Calculated properties

r2SCAN meta-GGA run on V_O–S complex near the m-HfO2(001)/a-SiO2 interface, z = 0.2 Å into m-HfO2, with z = 0 at interface 1 (remark: one site in one model; shallow levels aren't counted; the defect moves or rebonds away from this site; includes a wider rearrangement of the stack) finished: stable charge with the Fermi level at the VBM of monoclinic HfO2 = 2 e, stable charge with the Fermi level at the CBM of monoclinic HfO2 = 0.00 e